DFT results

Calculations on orthorhombic BiB₃O₆ with DFT-r2SCAN yield a stiffness coefficient c44 of 106 GPa, a stiffness coefficient c55 of 117 GPa and a stiffness coefficient c66 of 90.4 GPa.
Calculations on monoclinic Ba₄As₂O (No. 11) with r2SCAN+rVV10 yield a stiffness coefficient c11 of 46.0 GPa, a stiffness coefficient c12 of 14.2 GPa, a stiffness coefficient c13 of 21.9 GPa, a stiffness coefficient c22 of 42.0 GPa, a stiffness coefficient c23 of 13.6 GPa and a stiffness coefficient c33 of 73.0 GPa.
Calculations on triclinic GdAl₂₂O₃₄ (No. 2) with DFT-r2SCAN yield a stiffness coefficient c44 of 50.7 GPa, a stiffness coefficient c55 of 36.6 GPa, a stiffness coefficient c66 of 112 GPa, a stiffness coefficient c14 of -18.0 GPa, a stiffness coefficient c15 of 5.4 GPa and a stiffness coefficient c16 of -8.1 GPa.
Calculations on orthorhombic Y₃InS₆ (No. 58) with DFT-r2SCAN yield a stiffness coefficient c11 of 125 GPa, a stiffness coefficient c12 of 69.2 GPa, a stiffness coefficient c13 of 48.7 GPa, a stiffness coefficient c22 of 148 GPa, a stiffness coefficient c23 of 51.1 GPa and a stiffness coefficient c33 of 157 GPa.